BeLi2S2 (Ibam) / PET-OMAD-S (machine-learned potential) / elastic Debye temperature θ_D 484.0 K
In3Mg (I4/mmm), on the lattice of TiIn3 / HISS / wavenumber of the lowest-lying optical phonon at the Brillouin zone centre (negative if imaginary) 72.93 1/cm
SnGe3O4 (P1) / HSE06 / calculated band-gap energy 2.5 eV
8H-silicon carbide, +1.5% uniaxial strain along [1-100] / Tersoff (force field) / strain energy 3.225 meV atom⁻¹ / σ_uniaxial (tensile > 0) 6.645 GPa
Al2GaInN4 (I-42m) / r2SCAN (remark: without LO-TO splitting) / highest phonon wavenumber at q = 0 (without LO–TO splitting) 677 1/cm
CdS2Zn (P3m1), -1% biaxial strain in the (0001) plane / MACE-MPA-0 (machine-learned potential) / strain energy 1.561 meV atom⁻¹ / direction-averaged in-plane stress σ_ip (positive for tension) -1.096 GPa
Ni2Si (P-62m) / PBEsol / electronic density of states near the Fermi level (within about 0.2 eV) 0.401 states/eV per atom
NbSi2Ta2Zr (Fmm2) / PBEsol+DMFT / long-time d-shell moment in the paramagnet (maximum over sites) 0.102 μB / largest instantaneous d-shell magnetic moment 1.737 μB / quasiparticle mass enhancement 1.031
fluorite-type cobalt disilicide (Fm-3m), -1% biaxial strain in the (111) plane / PBEsol / electronic density of states near the Fermi level (within about 0.2 eV) 0.340 states/eV per atom / mean Fermi speed 7.466 10⁵ m/s / directionally averaged bare plasma frequency 6.515 eV / basal-plane Drude plasma energy ħω_p 6.547 eV / c-axis Drude plasma frequency 6.451 eV / orientation-averaged ρλ product 9.164 10⁻¹⁶ Ω m² [experiment: unstrained CoSi2 (Fm-3m): plasma energy = 5.8 eV (optical)]
Mn5S4Se (Cm) / WC (remark: not the ground state) / calculated band-gap energy 0.0 eV
Ga2SiTe (I-42d) / PET-OMAD-S (machine-learned potential) / elastic stiffness coefficient c44 35.61 GPa / Poisson's ratio from the Hill-averaged bulk and shear moduli 0.279 / isotropic aggregate V_P 4.247 km/s / transverse elastic wave velocity in the polycrystal 2.350 km/s / elastic Debye temperature θ_D 265.2 K
CaMnO8S2 (C2/m) / r2SCAN+rVV10 / highest spin moment of any atom 4.380 μB
Hf3Sb2Zr (C2/m) / r2SCAN / V/N 22 Å³ per atom
Cs2SnTe4Zn2 (C2/m) / r2SCAN / V/N 36 Å³ per atom
Hf3VPt4 (I4mm) / PET-OMAD-S (machine-learned potential) / ΔH_f -0.7 eV/atom
Ba2AlTaO6 (barium aluminum tantalate) (Fm-3m) / evGW@r2SCAN / calculated band-gap energy 6.1 eV
Al2B3N5 (R3m) / evGW0@PBEsol / calculated band-gap energy 4.2 eV
Ge2LaMgRu2 (P4mm) / r2SCAN / room-temperature resistivity 60 μΩ cm
BaF6W (Fm-3m), +2% uniaxial strain along [001], other dimensions held / r2SCAN+rVV10 / calculated band-gap energy 0.0 eV
Ba2In2P4Sr (C2/m) / HSE06 / mean P NN distance 2.564 angstrom
Cd3PbSe4Sn2Te2 (C2) / LDA / calculated band-gap energy 0.0 eV
AgK3Na2Te3 (Amm2) / BEEF-vdW (remark: doubtful: the cell and its end members may not have kept one structure) / KNaTe–KAgTe mixing energy (P-62m endmembers as reference) 1.202 meV atom⁻¹
BiSb3 (R-3m) / HSE06 / wavenumber of the lowest-lying optical phonon at the Brillouin zone centre (negative if imaginary) 38.53 1/cm
BaRuAs (P4/nmm), +2% biaxial strain in the (001) plane / PBEsol / V/N 28 Å³ per atom